The reaction Nb-O + H2O → Nb-OH + H-O of one molecule with one Nb-O bond in amorphous Nb2O5 (at one 1.91 Å bond picked as typical, with the attacked Nb bonded to 5 O, and the leaving O to 2 Nb at an angle of 151° to the bond, in the product) was studied in r2SCAN+rVV10 (remark: a learned potential made the glass; other bonds change too; the attacked bond doesn't fully break), where its internuclear distance r between the attacked niobium and the leaving oxygen equals 2.15 angstrom, its Nb···O separation of the attacked centre and the guest molecule's O equals 2.08 angstrom, its distance of the transferred hydrogen atom from the molecule's oxygen atom equals 3.09 angstrom and its distance between the leaving O and the transferred H equals 0.98 angstrom.